Mg3Zn4Se7 (space group R3m); PBEsol; modulus of rigidity (Hill average) 20.68 GPa; Hill Young's modulus EH 55.28 GPa; elastic stiffness c11 90.49 GPa; elastic stiffness c12 41.00 GPa
Y3PdPtCd4 (space group Cm); PET-OMAD-S (machine-learned potential); modulus of rigidity (Hill average) 27.44 GPa; Hill Young's modulus EH 73.14 GPa; ω_max(Γ) of the simulation cell 196.7 1/cm; mixing enthalpy with respect to C2/m Y3Pd2Cd4 and C2/m Y3Pt2Cd4 -1.306 meV per atom; VRH Poisson's ratio 0.333; polycrystalline longitudinal sound velocity 3.585 km s⁻¹